First-principles data

bare Ru(0001), reaction Hf(NMe2)4 → Hf(NMe2)3* + NMe2* (Hf(NMe2)4 = tetrakis(dimethylamido)hafnium) at a full inhibitor layer of C6H6 (bound by C6H6 → C6H6*; 2.5 per nm²), 1.57 nm² cell by rev-vdW-DF2//r2SCAN+rVV10 (remark: not checked against measurements; the inhibitors move aside, over an unknown barrier) => energy of the adsorbed products relative to the separated reactants 0.68 eV
the reaction AlH(acac)* → Al(acac)* + H* on Mo(110), acac: acetylacetonate by r2SCAN+rVV10//rev-vdW-DF2 (remark: this method puts whole depositions too far uphill) => reaction energy for separately adsorbed reactants and products -0.31 eV